Calculated properties

[PBEsol] cobalt nickel silicide (CoNi2Si6) (space group Immm, #71): formation energy = -0.53 eV/atom
[PBEsol] Al2CTe (space group R3m, #160), [1-100] axis strained uniaxially by -3%: lattice constant c = 20.14 Å, density = 4.323 g/cm³, mean distance to the nearest neighbour = 2.130 Å, shortest distance from Al to its first shell of neighbours = 1.933 Å, longest distance from Al to its first shell of neighbours = 2.093 Å, mean transverse strain = 0.575 %